Calculations on CaPd4AuSn2 (R-3m, No. 166) with r²SCAN yield a formation energy per atom of -0.53 eV per atom.